DFT results

According to DFT-PBEsol, an aluminum-on-gallium substitution (Al_Ga) (next to 3 As and 1 Sb) in CuPt-ordered Ga2AsSb (R3m, no. 160) (1 out of 14) has a substitution energy of -0.16 eV. According to PW91, InGa2N3 (Cm) has a theoretical widest gap near the Fermi level of 0.686 eV and a theoretical gap between filled and empty levels of 0.686 eV. According to DFT-PBE, the (001) surface of GeSi2 (C2/c) (6.5 Å film, hydrogen-capped) has an electron affinity of 3.58 eV. According to PBE+D3(BJ), Hf3TiS8 (hafnium titanium sulfide) (P2/m, no. 10) has a formation energy of -1.62 eV per atom. According to DFT-HSE06, spinel ZnRh2O4 has a theoretical widest gap near the Fermi level of 2.885 eV and a theoretical gap between filled and empty levels of 2.885 eV. In experiments on it, the band gap is 2.2 eV (spinel, approximate). At the PET-MAD-S 1.6 (machine-learned potential) level, a molybdenum-on-tungsten substitution (Mo_W) (next to 10 Si) in W2GeSi3 (Cmmm, no. 65) (1 out of 8) shows a substitution energy of -0.47 eV. At the DFT-PBE level, a gallium-on-tin substitution (Ga_Sn) in nordenskiöldine (CaB2SnO6) (1 out of 4) shows a net spin moment of the cell of 1 μB and a largest spin moment on one atom of 0.073 μB. At the DFT-r2SCAN level, a neutral vanadium vacancy (Vac_V) in β-Mn2V2O7 (33-atom host supercell) (remark: not the ground state) shows a net spin moment of the cell of 25 μB and a largest spin moment on one atom of 4.096 μB. According to DFT-PBEsol, YAl4N5 (C2/m) has a lattice constant a of 9.861 Å, a lattice constant b of 2.982 Å, a lattice constant c of 7.480 Å, a density of 4.578 g/cm³, a mean distance to the nearest neighbour of 2.009 Å and a β of the conventional cell of 118.3 °. According to optB86b-vdW, the (11-20) face of AgTaO3 (silver tantalum oxide) (R-3c, no. 167) (11.0 Å thick) has an ionization energy of 5.83 eV. At the DFT-PBE level, a neutral arsenic vacancy (V_As) (site 3 of 3) in Al7P4As3 (R3m, no. 160) (42-atom supercell, elemental reference states) shows a formation energy of 3.75 eV. At the DFT-PBEsol level, a (110)-oriented film of MnFePdSi (manganese iron palladium silicide) (approx. thickness 8 Å, Co instead of the outermost Fe) shows a work function of 4.77 eV. At the DFT-r2SCAN level, HfTeO5 (Pnma, no. 62) (remark: doubtful: it includes the strain energy of another functional's geometry) shows a formation energy of -2.07 eV per atom. At the DFT-HSE06 level, Na3TaS4 (sodium tantalum sulfide) (P-43m, no. 215) shows a theoretical widest gap near the Fermi level of 4.280 eV and a theoretical gap between filled and empty levels of 4.280 eV. At the DFT-PBEsol level, the (0 1 0) face of In2Al2PAs3 (Cm, no. 8) (8.2 Å thick) shows a surface energy of 0.67 J/m². At the DFT-PBEsol level, the (0 0 1) face of pyrite-type MgF2 (7.5 Å thick) shows a theoretical band gap of 5.31 eV. Measurements on bulk MgF2 (P42/mnm) find a band gap of 12.0 eV.